First-principles data

TiZrHf2Sr4O12 [P4/m, tetragonal] / PBEsol+U (remark: doubtful: it includes the strain energy of another functional's geometry) / ΔE_mix vs. P4/mbm Sr2HfTiO6 and P4/mbm Sr2HfZrO6: 3.664 meV per atom